Computed values

compound; space group; system; theory; remark; result
a-SiO2 (4.1 OH/nm²); -; etch step (*O)3SiF + HCOOH(g) → (*O)2SiF(OCHO) + *OH (HCOOH breaking the Si-O back bond), at the Si that starts bonded to F at 1.59, O at 1.60, O at 1.61 and O at 1.63 Å, whose 1.63 Å bond breaks, 1.45 nm² cell; r²SCAN+rVV10; "one patch of a glass that a learned potential made; one site of one small amorphous model; the reference surface relaxed to a lower form; the surface is metastable, as it has a lower form"; "highest occupied level of the slab (before the step, relative to vacuum) -8.43 eV; lowest unoccupied level of the slab (before the step, relative to vacuum) -2.01 eV; change in the cell's outward dipole (at the transition state, from the surface before the step) -0.05 e Å"
zinc-blende cadmium(II) sulfide; F-43m, #216; As interstitial defect; HSE06; the guest may have taken a host atom's site; "distance from the As atom to its nearest neighbour, S (charge +3) 2.28 Å; distance from the As atom to its nearest neighbour, S (charge -1) 2.23 Å"
clean Si(001)-(2×1) surface; -; reaction GeH3CH3(g) → GeH2CH3* + H* (dissociative adsorption) at neighbouring atoms of two dimers in one row (bare Si and bare Si), 2.36 nm² cell; transition-state theory on HSE06-D3(BJ)//r²SCAN+rVV10; r2SCAN+rVV10 missed its lab check on barriers; "log10 of the rate of crossing the barrier in s⁻¹ (from the gas at 1 Torr, per free site, 400 °C) 3.7; log10 of the rate of crossing the barrier in s⁻¹ (from the gas at 1 Torr, per free site, 600 °C) 3.4; log10 of the rate of crossing the barrier in s⁻¹ (from the gas at 1 Torr, per free site, 800 °C) 3.2; log10 of the rate of crossing the barrier in s⁻¹ (from the gas at 1 Torr, per free site, 1000 °C) 3.2; log10 of the rate constant of crossing the barrier in s⁻¹ (from the adsorbed state, 400 °C) 9.0; log10 of the rate constant of crossing the barrier in s⁻¹ (from the adsorbed state, 600 °C) 9.8"
Mg_Al–V_N complex at the 180° (10-10) domain wall in wurtzite AlN; -; the zigzag inversion boundary IDB*, charge +2, defect at (0.333, 0.667, 0) and (-0.333, 0.333, 0) of the non-polar parent's cell, one defect per 93 Å² of wall, wall moving held flat; r²SCAN+rVV10; not checked against measurements; barrier for the same area of wall without the defect 3.109 eV